| compound | symmetry | theory | remark | result |
|---|---|---|---|---|
| rock-salt InAs | No. 225 | GFN1-xTB (tight binding) | - | C$_{11}$ 297.7 GPa; C$_{12}$ -8.28 GPa; C$_{44}$ -6.30 GPa |
| LuTeF | No. 166 | WC | - | C$_{11}$ 107.3 GPa; C$_{12}$ 46.01 GPa; C$_{13}$ 30.96 GPa; C$_{33}$ 165.7 GPa |
| InBN$_2$ | No. 156 | PET-OMAD-S (machine-learned potential) | - | C$_{11}$ 86.01 GPa; C$_{12}$ 259.1 GPa; C$_{13}$ 109.6 GPa; C$_{33}$ 544.1 GPa; C$_{44}$ 62.63 GPa |
| TaGe | F-43m | DFT-PBE | doubtful: the cell is unstable against strain in DFT | C$_{11}$ 103.1 GPa; C$_{12}$ 89.55 GPa; C$_{44}$ -16.38 GPa |